compound & space group & method & modulus of elasticity (HSE06) [GPa] & G_HSE06 [GPa] & elastic bulk modulus [GPa] \\
\hline
In₂GeS & I-42d & HSE06 & 62 & 24 & 51.3 \\